Task: estimate the HSE result for a (110)-oriented surface of AuCu (#221) (4.3 Å film).
Answer: calculated bandgap energy 0.00 eV

Q: What does r²SCAN give for a neutral vacancy on the Ti sublattice (site 1 of 3) in TiWCN (#143) (36-atom cell)?
A: The electronic density of states near the Fermi level (within about 0.4 eV) is 0.336 states/eV per atom.